First-principles data

[transition-state theory on optB88-vdW//r²SCAN+rVV10 (no better than guessing on published processes)] bare TiC(100) vs. amorphous SiO2 (4.1 OH nm⁻²), initial uptake of bis(cyclopentadienyl)ruthenium with no inhibitor, precursor pressure at the surface 10 Pa (remark: r2SCAN+rVV10 missed its lab check on sticking probabilities; first steps on ideal surfaces, not a film's selectivity; one patch of a glass that a learned potential made; the limits are for a further step that takes 1 s or no time; the slab has a lower form; this approach missed its lab check on selectivity): lower limit of the base-10 logarithm of the rate of uptake on TiC(100) relative to that on SiO2 at 350 °C = 2.7, upper end of the estimated range of log10 of the TiC(100)-to-SiO2 uptake rate ratio at 350 °C = 3.9